compound; space group; functional; width of the photon-energy range with hyperbolic dispersion [eV]; avg. Im ε_inter for λ from 800 to 2500 nm
NdNiIn4; Cmcm; r2SCAN meta-GGA; 0.00; 43
Y2Au2Pb; P4_2/mnm; r2SCAN meta-GGA; 0.00; 47
Cu2VSe4; P-42m; r2SCAN+rVV10; 0.00; 2.6
In3Ga5; P4/mmm; r2SCAN meta-GGA; 0.00; 89
Y3Ni2Zn4; C2/m; r2SCAN meta-GGA; 0.00; 39
NiRhZn6; Fmmm; r2SCAN meta-GGA; 0.00; 38
Y2Pd3AgAl4; P-4m2; r2SCAN meta-GGA; 0.00; 35
CaMgSn5; Cmmm; r2SCAN meta-GGA; 0.00; 58
La3Ir7Cu2; R-3m; r2SCAN meta-GGA; 0.00; 59
LaInSn2; P4/mmm; r2SCAN meta-GGA; 0.00; 56
TmHg3; P63/mmc; r2SCAN meta-GGA; 0.00; 50
Ba2AgZn2; Amm2; r2SCAN meta-GGA; 0.00; 35
RuIr3O8; Immm; r2SCAN meta-GGA; 0.00; 16
Sc6ZnAs2; P-62m; r2SCAN meta-GGA; 0.00; 21
Nb2RuAl3; P6_3/mmc; r2SCAN meta-GGA; 0.00; 43
ScGa2; Cmmm; r2SCAN meta-GGA; 0.00; 41